Calculated properties

HSE06 ΔSCF on r²SCAN+rVV10 geometries run on (-111)-oriented monoclinic HfO2 after surface hydroxylation (2.3 × 10¹⁴ terminal and 2.3 × 10¹⁴ bridging OH groups/cm²), surface Hf atom (bonded to 6 O, and to Cl of the adsorbate; 1.5 Å below the adsorbate-free surface's top heavy atom) beside reacted HCl (split into Cl (on Hf) and H (on O)), coverage 0.76 per nm² (remark: its lab check passed, but had no case like this; other products may be lower; less sure for a transition metal in a compound) finished: core-level Hf 4f7/2 binding-energy shift (relative to the substrate's own line) = 0.09 eV